First-principles data

Task: estimate the r2SCAN result for a neutral Si vacancy in Ho3Ge2Si3 in P-62c (remark: 4f moments left out).
Answer: change in total cell magnetization due to one vacancy 0.00 μ_B

Task: estimate the G0W0 with the Bethe-Salpeter equation (from r2SCAN) result for La<sub>3</sub>RhO<sub>6</sub> in R-3.
Answer: calculated optical band gap (G0W0-BSE) 1.75 eV, lowest direct excitonic transition energy from G₀W₀ and the Bethe–Salpeter equation 1.79 eV and calculated electron–hole binding energy counted in the optical gap E<sub>opt</sub> 1.39 eV

Task: estimate the derived from HSE06, and from the study of doping limits (r2SCAN+rVV10, against HSE06's band edges) result for NaMgAs in P4/nmm.
Answer: width of the Fermi-level window between the doping limits 2.27 eV

Q: What does r2SCAN give for CuZnS<sub>2</sub> in I-42d?
A: The net magnetization is 0.00 Bohr magnetons per atom.